Ga2PSb [R3m, No. 160], under uniaxial strain of +2.4% in the [0001] direction, other dimensions fixed | HSE06 | calculated energy gap 0.00 eV